Computed values

r²SCAN with HSE06 band edges gives an erbium-on-hafnium substitution (Er_Hf) in HfO2 (space group P42/nmc, #137) (remark: a further charge may be stable; this method missed its lab check) an only stable charge of -1 e.
r²SCAN with HSE06 band edges predicts that Sr on Zn's site in wurtzite ZnO (space group P63mc) has an only stable charge of 0.00 e.
HSE predicts that a tin-on-germanium substitution (Sn_Ge) in ordered Ge0.25Si0.75 (space group P-4m2, #115) (ordered phase of the alloy) (remark: this method missed its lab check) has an only stable charge of 0.00 e.
HSE predicts that a sulfur-on-selenium substitution (S_Se) in rhombohedral InSe (substitutional site 3a, coordination number 3 with In ligands, mean bond length at the site 2.65 Å) has an only stable charge of 0.00 e.
HSE gives a platinum interstitial defect (Pt_i) in molybdenite (MoS2) (space group P63/mmc, #194) (remark: a lower state may be missing; a further charge may be stable; this method missed its lab check) an only stable charge of 0.00 e.
r²SCAN+rVV10 with HSE06 band edges gives a gallium-on-aluminum substitution (Ga_Al) in cubic AlSb an only stable charge of 0.00 e.
r²SCAN+rVV10 with HSE06 band edges gives a palladium interstitial defect (Pd_i) in tetragonal SnO (remark: a lower state may be missing; a further charge may be stable; this method missed its lab check) an only stable charge of 0.00 e.
HSE predicts that Cr on As's site in As2Se3 (space group C2/m) (on the 4i site with 6 Se neighbours at a mean 2.68 Å) (remark: this method missed its lab check) has an only stable charge of 0.00 e.
HSE predicts that Sc on In's site in zinc-blende InAs (space group F-43m) (remark: this method missed its lab check) has an only stable charge of 0.00 e.
r²SCAN with HSE06 band edges predicts that a gadolinium-on-indium substitution (Gd_In) in ZnInGaO4 (space group R3m, #160) (remark: a further charge may be stable) has an only stable charge of 0.00 e.
DD-RSH-CAM predicts that a lead-on-strontium substitution (Pb_Sr) in cubic SrTiO3 (remark: a further charge may be stable) has an only stable charge of 0.00 e.
HSE predicts that an oxygen-on-silicon substitution (O_Si) in FeSi-type RuSi (remark: a further charge may be stable; this method missed its lab check) has an only stable charge of 0.00 e.